{"compound": "monoclinic HfO2", "space_group": "P21/c", "system": "Ta on Hf's site next to interstitial H, charge -1, spin 1/2, about C1 symmetry, nucleus: O with 2 Hf at 2.02 to 2.12 Å and 1 Ta at 2.07 Å, 2.07 Å from the atom with the most spin", "method": "r2SCAN on HSE06 geometries", "remark": "in a test radical the isotropic part was over 25% off the all-electron value", "isotropic ¹⁷O HFCC [MHz]": 0.91, "¹⁷O dipolar hyperfine coupling T (A∥ = a_iso + 2T) [MHz]": -2.70}
{"compound": "alpha-Al2O3", "system": "Ru interstitial, charge -1, spin 1/2, about C1 symmetry, nucleus: O with 3 Al at 1.80 to 1.97 Å, 2.77 Å from the atom with the most spin", "method": "DD-PBE0 on HSE06 geometries", "remark": "this charge is never the stable one", "isotropic ¹⁷O HFCC [MHz]": -84.2, "¹⁷O dipolar hyperfine coupling T (A∥ = a_iso + 2T) [MHz]": -7.78, "¹⁷O quadrupole coupling constant [MHz]": 2.58, "N↑ − N↓ in the atom's Voronoi cell [electrons]": 0.068}
{"compound": "β-Ga2O3", "system": "substitutional Nb impurity at the Ga site, charge +1, spin 1/2, on the Ga site with 6 O at a mean 2.00 Å, about Cs symmetry, nucleus: O with 2 Ga at 1.88 Å and 1 Nb at 1.97 Å, 1.97 Å from the atom with the most spin", "method": "HSE06", "isotropic ¹⁷O HFCC [MHz]": 2.92, "¹⁷O dipolar hyperfine coupling T (A∥ = a_iso + 2T) [MHz]": 1.14, "¹⁷O quadrupole coupling constant [MHz]": 4.30, "asymmetry parameter η": 0.60, "N↑ − N↓ in the atom's Voronoi cell [electrons]": -0.002, "N_s↑ − N_s↓ in the atom's PAW sphere [electrons]": -0.001}
{"compound": "monoclinic ZrO2", "space_group": "P21/c", "system": "C on O's site next to Ca on Zr's site, charge -1, spin 1/2, on the O site with 3 Zr at a mean 2.09 Å, about C1 symmetry, nucleus: O with 3 Zr at 2.06 to 2.10 Å, 2.77 Å from the atom with the most spin", "method": "DD-PBE0 on HSE06 geometries", "isotropic ¹⁷O HFCC [MHz]": -12.5, "¹⁷O dipolar hyperfine coupling T (A∥ = a_iso + 2T) [MHz]": -4.45, "¹⁷O quadrupole coupling constant [MHz]": -0.80, "N↑ − N↓ in the atom's Voronoi cell [electrons]": 0.029}
{"compound": "hexagonal La2O3", "space_group": "P-3m1", "system": "Y on La's site next to Zr on La's site, charge 0, spin 1/2, about Cs symmetry, nucleus: O with 1 Zr at 2.12 Å, 1 Y at 2.25 Å and 2 La at 2.43 Å, 2.12 Å from the atom with the most spin", "method": "r2SCAN on HSE06 geometries", "remark": "this charge is never the stable one; in a test radical the isotropic part was over 25% off the all-electron value", "isotropic ¹⁷O HFCC [MHz]": -6.08, "¹⁷O dipolar hyperfine coupling T (A∥ = a_iso + 2T) [MHz]": -4.72}
{"compound": "HfSiO4", "space_group": "I41/amd", "system": "Al on Si's site next to P on Si's site, charge -1, spin 1/2, about C1 symmetry, nucleus: O with 1 P at 1.68 Å and 2 Hf at 2.12 to 2.20 Å, 1.68 Å from the atom with the most spin", "method": "PBEsol on HSE06 geometries", "remark": "this charge is never the stable one", "isotropic ¹⁷O HFCC [MHz]": -131, "¹⁷O dipolar hyperfine coupling T (A∥ = a_iso + 2T) [MHz]": -24.8, "¹⁷O quadrupole coupling constant [MHz]": -4.04, "N↑ − N↓ in the atom's Voronoi cell [electrons]": 0.162}